Computed values

When the Zn–Cd pair (neutral atoms, isolated) (lowest electronic state found, relative to the separated-atom limit) is calculated with scalar-relativistic Hartree-Fock (remark: not checked against measurements), the E_int at R = 2.4 Å is 1.212 eV, the E_int at R = 2.6 Å is 0.760 eV, the E_int at R = 2.8 Å is 0.497 eV and the E_int at R = 3 Å is 0.326 eV.
When H in an interstitial position in argutite (GeO2) (charge state +1, Cs symmetry) is calculated with r²SCAN, the H-O bond distance at the defect site is 0.990 Å, the H...O separation between the hydrogen of the defect and the closest acceptor it points towards is 1.925 Å and the net spin magnetic moment is 0 μ_B.
When the band of the O-H stretch of hydrogen-bonded OH bonded to two Al (the highest in wavenumber of 4 such; one mode per cell) at the reacting site before the step O-H* + O-MoF5* → (O)2MoF4* + HF (earlier: MoF6 binds at O-H and loses F as HF) on (0001)-oriented α-Al2O3 with a hydroxylated surface (15.3 bridging OH sites/nm²) (1.4 nm² surface cell) is calculated with PBEsol (remark: such values missed their lab check in r2SCAN+rVV10), the harmonic frequency ω is 3689 cm-1.
When the gas-phase dissociative ionization e⁻ + BCl2(OH2) → BCl2⁺ + H2O + 2 e⁻ is calculated with CCSD(T)//ωB97X-D3(BJ) (remark: not checked against measurements), the thermochemical reaction threshold ΔE(0 K) is 7.64 eV.
We ran r2SCAN ΔSCF on r2SCAN+rVV10 geometries on an O atom (in Cl2H2MoNO; bonded to Mo) of the adsorbed product of the step O-MoOCl3* + NH3 → O-MoOCl2(NH2)* + HCl (earlier: MoOCl4 binds at O-H and loses Cl as HCl) on silanol-terminated SiO2 (α-cristobalite, (101) face) with 4.9 single ≡Si–OH sites per nm² (adsorbed at a surface density of 0.61 × 10¹⁴ per cm²) (remark: its lab check passed, but had no case like this; the product may have lower forms) and found that its BE(O 1s) relative to E_vac of the surface prior to adsorption (single-line experimental calibration) is 538.06 eV, its O 1s chemical shift referenced to the substrate's own O 1s line is 0.09 eV, its initial-state contribution to the substrate-referenced oxygen 1s binding-energy shift is 1.66 eV and its final-state contribution to the O 1s core-level shift relative to the substrate peak is -1.57 eV.
We ran harmonic transition-state theory on r2SCAN+rVV10//rev-vdW-DF2 on the reaction Co(cyclo[C(CHCH3)CHCHCHCH])(EtCp)* → Co(EtCp)* + cyclo[C(CHCH3)CHCHCHCH]* on Al/Co-terminated CoAl(110) (remark: the same calculation in rev-vdW-DF2 missed its lab check on barriers; the energy of spin polarization is rev-vdW-DF2's; may be too high, as its change with spin is borrowed; no saddle, as the path falls straight to the products; the slab's lower magnetic state isn't used) and found that its decadic logarithm of the forward rate coefficient in s⁻¹ at 200 °C is 12.2, its decadic logarithm of the forward rate coefficient in s⁻¹ at 300 °C is 12.5, its decadic logarithm of the forward rate coefficient in s⁻¹ at 400 °C is 12.6 and its log₁₀(k_−1/s⁻¹), reverse step, per site with θ = 1 for each reacting adsorbate, T = 300 °C is 2.6.
When the reaction C6H9* + H2 → hexyne + H* at a full inhibitor layer of 3-hexyne (bound by hexyne → C6H9* + ½ H2; 3.2 per nm²) on bare Ru(0001) (1.57 nm² cell) is calculated with r2SCAN+rVV10, the H–C separation at the saddle point for the bond that forms is 1.60 Å, the H-H separation in the transition state, bond broken in the reaction is 4.04 Å, the C-Ru interatomic distance at the TS geometry (min. of 7 bonds broken in the reaction) is 2.05 Å, the longest of the 7 scissile C–Ru bond lengths in the TS geometry is 2.26 Å, the lower bound on the imaginary frequency along the reaction coordinate at the transition state is 931 cm-1 and the zero-point energy correction to the transition-state energy relative to the separated reactants is 0.07 eV.
When the complex formed by a substitutional N impurity at the O site and a substitutional Sn impurity at the Ga site in InGaZnO4 in P2/m, No. 10 (Ga and Zn ordered in rows, charge +1, spin 1/2, on the O site with 2 Ga and 2 Zn at a mean 2.03 Å, about C1 symmetry, nucleus: Zn with 4 O at 1.93 to 2.04 Å, 2.52 Å from the atom with the most spin) is calculated with DD-PBE0 on HSE06 geometries, the Voronoi atomic spin population ρ is 0.017 electrons.
We ran optB88-vdW//r2SCAN+rVV10 on the reaction Ru(CO)3(tmm·H)* + H2 → RuH(CO)3(tmm·H)* + H* (with that H on an atom that held the fragment, and then RuC7H8O3 leaves to the gas) on amorphous TiO2 surface with 4.1 OH groups per nm² after Ru(tmm)(CO)3 reacts with O-H* to form O-Ru(CO)3(tmm·H)* (surface cell area 1.46 nm²) (remark: not checked against measurements; a lower path may exist; one patch of a glass that a learned potential made) and found that its reaction barrier from the adsorbed state is 1.18 eV and its transition-state level, with the zero of energy at the separated reactants is 1.08 eV.
When antipolar orthorhombic (Pbca) Hf0.5Zr0.5O2 doped with 6.25 cat.% Si (epitaxial constraint: polar phase (001), biaxial strain 0%, orientation of lowest energy for this phase, 1 SQS, Hf15Zr15Si2O64) is calculated with HSE06 on r2SCAN+rVV10 geometries (remark: not checked against measurements; the monoclinic phase is strongly distorted), the energy with respect to the monoclinic-phase film is 78.5 meV per formula unit.
We ran PBEsol ΔSCF on r2SCAN+rVV10 geometries on an Au atom (bonded to 3 C and P) of gaseous trimethyl(trimethylphosphine)gold (AuMe3(PMe3)) (free gas-phase molecule) (remark: its lab check passed, but lacked some of these elements; its calibration, in a metal, may not carry over; less sure for a transition metal in a compound) and found that its Au 4f7/2 core-electron binding energy (CEBE) relative to vacuum after calibration to a single measured line is 90.83 eV.
When the C(ads) layer on Si/Ti-terminated TiSi2(131) (C54 structure with a < b < c) (supercell area of 1.11 nm²) is calculated with RPBE//rev-vdW-DF2 (remark: not checked against measurements; the surface itself rearranges; at best metastable in rev-vdW-DF2; may be far too high, as forms that rebuild the surface were set aside), the integral formation energy per adsorbate at 10.9 nm⁻², CH4(g)/H2(g) references is 2.34 eV.
When Cu5As2 in Ibam (r2SCAN structure, axes c < a < b) is calculated with PBEsol, the Sharvin conductance per unit area through the (111) plane is 0.563 ×10¹⁵ S/m².
When the surface reaction MoOF4_ads → MoF4_ads + O_ads on single-crystal Mo(321) is calculated with RPBE//rev-vdW-DF2 (remark: this method puts whole depositions too far uphill), the surface reaction energy ΔE, each adsorbate in its own cell is -1.07 eV.
We ran PBE0-D3(BJ)/SMD//B3LYP-D4 on the Si–Cl bond-breaking reaction in the aqueous acid hydrolysis of SiCl3-Cl by H3O⁺ (extra explicit waters: 3, etchant: 1 M, mechanism: associative, path: alternative to the lowest found) (remark: this method missed its lab check; probably too high, as the hydronium must stay beside the bond) and found that its ΔG‡ at 25 °C (maximum rise in G from the reactants or any prior minimum) is 89.5 kJ/mol.
We ran r2SCAN+rVV10 on the reaction Si-C + HCl → Si-Cl + H-C of one molecule with one Si-C bond in hydrogenated amorphous SiCN with 39 atomic percent hydrogen (simulated as Si36N22C28H54) (reaction at Si having 1 Si–N and 3 Si–C bonds, cleaving a representative 1.91 Å bond to C that is 4-fold coordinated by Si at 99°, 102° and 108° to the cleaved bond) (remark: the glass is a bond-switching model; the molecule splits at another bond first) and found that its zero-point vibrational energy correction to the reaction energy (isolated molecule and bare glass as reactants) is 0.14 eV.
We ran scalar-relativistic LDA on the Si–Ta pair (neutral atoms, isolated) (lowest electronic state found, relative to the separated-atom limit) (remark: not checked against measurements) and found that its E_int at R = 0.25 Å is 9568.0 eV, its E_int at R = 0.3 Å is 6067.8 eV, its E_int at R = 0.35 Å is 4050.2 eV, its E_int at R = 0.4 Å is 2813.7 eV, its E_int at R = 0.45 Å is 2003.1 eV and its E_int at R = 0.5 Å is 1445.7 eV.
When a freestanding HfO2 membrane with (011) faces and 8 cation layers, derived from the polar oIII polymorph (Pca2_1) (polar axis along c, 3 HCl adsorbed on each surface per 37 Å² cell) is calculated with r2SCAN+rVV10 (remark: not checked against measurements; it may have no barrier to the lower form; only metastable), the mean bond length of Cl bound to 1 cation (at the polarization's positive face) is 2.51 Å, the mean Bader charge of Cl bound to 1 cation (at the polarization's positive face) is -0.66 e, the avg. Cl bond length (Cl CN = 2, positive polar face) is 2.58 Å, the average Bader charge of 2-fold coordinated Cl on the positive polar surface is -0.69 e, the avg. O bond length (O CN = 3, positive polar face) is 2.06 Å and the average Bader charge of 3-fold coordinated O on the positive polar surface is -1.28 e.
When an O atom (bonded to 2 In and 1 Ga; 2.86 Å from the defect) at interstitial H (charge -1; as H on metal; nearest metals In at 1.7 Å, In at 2.0 Å, Ga at 3.2 Å, Ga at 3.5 Å and In at 3.5 Å) in amorphous In-Ga oxide (In:Ga = 1:1) is calculated with LAK on r2SCAN geometries (remark: such values missed their lab check; a learned potential made the glass; usually not the lowest form at this charge; includes a lasting rearrangement of the glass), the ¹⁷O NMR quadrupolar coupling parameter C_Q is 4.45 MHz.
We ran optB88-vdW//rev-vdW-DF2 on surface-bound HCl on silicon-terminated NiSi2(111) (remark: the same calculation in rev-vdW-DF2 missed its lab check on binding energies) and found that its Gibbs adsorption energy within the harmonic approximation at 200 °C and 10 Pa is 0.71 eV, its Gibbs adsorption energy within the harmonic approximation at 300 °C and 10 Pa is 0.89 eV and its Gibbs adsorption energy within the harmonic approximation at 400 °C and 10 Pa is 1.08 eV.
When perovskite SrTiO3 with 2 Er substituting for Ti and 1 O vacancy per 4 formula units (unstressed, most stable arrangement identified, Pm space group, pseudo-cubic notation with a ≤ b ≤ c) is calculated with LDA (remark: the same calculation in r2SCAN+rVV10 missed its lab check; omits the quantum motion that keeps real SrTiO3 non-polar), the soft-mode wavenumber along a is 164 cm-1, the soft-mode frequency along the b axis is 200 cm-1, the c-axis soft-mode frequency is 138 cm-1, the relative contribution of the soft mode to the lattice dielectric constant along a is 0.24, the soft-mode share of the b-axis lattice permittivity is 0.18 and the Δε_soft/ε_ion along c is 0.12.
When N_O with added H near the a-HfO2/a-InGaZn4O7 interface (distance from interface 1 into the amorphous InGaZn4O7: 0.5 Å) is calculated with r²SCAN (remark: one site in one model; not checked against measurements), the Eb (positive if bound) vs. interstitial H 5.8 Å into amorphous InGaZn4O7, EF at the conduction band minimum of amorphous InGaZn4O7 is 1.15 eV.
We ran PBEsol ΔSCF on HSE06 geometries on an O atom (bonded to 2 Si at 1.69 to 1.70 Å with an angle of 151°; 5.3 Å into the amorphous SiO2 from the interface) in a stack of SiO2 on a 4H-SiC(1-100) substrate (remark: atoms' shifts narrowly missed their lab check; one small model of the interface) and found that its ΔBE(O 1s) vs. the amorphous SiO2 interior mean is 0.35 eV, its initial-state O 1s core-level shift with respect to the average line position inside the a-SiO2 is 0.46 eV and its final-state term of ΔEB(O 1s) relative to the mean line inside the a-SiO2 is -0.11 eV.
We ran r2SCAN+rVV10 on one H2 molecule in amorphous SiO2 with one OH group to six Si (modelled as Si36O75H6) (remark: not checked against measurements; the glass is a bond-switching model) and found that its energy barrier for permeation from the gas phase to the highest saddle point on the most favourable path through the glass, median across 5 simulation cells is 0.30 eV, its permeation activation energy EP including zero-point energy (highest point of the easiest path across the glass, gas-phase reference, 5-cell median) is 0.43 eV, its energy barrier for diffusion along the easiest path through the glass (highest point minus lowest-energy site, median of 5 supercells) is 0.44 eV and its E_diff incl. ZPE (top of easiest path through the glass vs. lowest site, median of 5 cells) is 0.52 eV.